According to r2SCAN meta-GGA, the (001) surface of La2IrGe2 (C2/m) has a specific surface energy of 0.85 J/m2. At the r2SCAN meta-GGA level, the (100) facet of Sr$_2$Sn(OH)$_8$ (P2$_1$/c, #14) shows a specific surface energy of 0.33 J/m2. According to r2SCAN meta-GGA, the (103) facet of ZrWMo (Imma, #74) has a specific surface energy of 2.90 J/m2. According to r²SCAN+rVV10, the (01-18) facet of ScSbS$_3$ (R3m, #160) has a specific surface energy of 0.49 J/m2. According to r²SCAN+rVV10, the (001) facet of Li$_2$AgSn$_2$ (I4$_1$/amd, #141) has a specific surface energy of 0.84 J/m2. According to r2SCAN meta-GGA, the (011) facet of TaBeGa (Imma, #74) has a specific surface energy of 2.09 J/m2. According to r2SCAN meta-GGA, the (11-1) surface of Hf3TiV8 (Cm) has a specific surface energy of 2.11 J/m2. At the r²SCAN+rVV10 level, the (201) surface of CaSbS2Br (C2/m) shows a specific surface energy of 0.37 J/m2. According to r2SCAN meta-GGA, the (110) surface of Fe5Pt3 (Cmmm) has a specific surface energy of 2.07 J/m2. According to r2SCAN meta-GGA, the (0001) surface of BaAgBi (P63/mmc) has a specific surface energy of 0.68 J/m2. At the r2SCAN meta-GGA level, the (10-13) facet of C36 MgNi$_2$ shows a specific surface energy of 1.85 J/m2. At the r²SCAN+rVV10 level, the (10-10) surface of PdAl (R-3) shows a specific surface energy of 1.86 J/m2. According to r2SCAN meta-GGA, the (001) facet of HfCuGe (I4/mmm, #139) has a specific surface energy of 1.70 J/m2. At the r2SCAN meta-GGA level, the (21-31) facet of LaNiZn (P-62m, #189) (non-spin-polarized) shows a specific surface energy of 1.07 J/m2. At the r2SCAN meta-GGA level, the (21-30) surface of Pu2Sn (P63/mmc) shows a specific surface energy of 1.00 J/m2. At the r²SCAN+rVV10 level, the (22-1) facet of Ge$_2$SiSe$_6$ (C2/c, #15) (remark: perhaps lowered by a distortion) shows a specific surface energy of 0.42 J/m2.